First-principles data

Within HSE06 on r²SCAN geometries, a Zn atom (bonded to 3 O and 1 H; to 4 O without the defect; 1.83 Å from the defect) at an O vacancy holding two H (charge 0; as two H on metals; the missing O was bonded to 1 In, 1 Ga and 2 Zn; nearest metals Ga at 1.9 Å, Zn at 2.1 Å, Zn at 3.1 Å, In at 3.3 Å and In at 3.4 Å) in amorphous InGaZnO4 (cooled at 270 K/ps) (remark: such values missed their lab check; a learned potential made the glass; includes a lasting rearrangement of the glass) is found to have a ⁶⁷Zn quadrupole coupling C_Q (eQV_zz/h) of -22.9 MHz.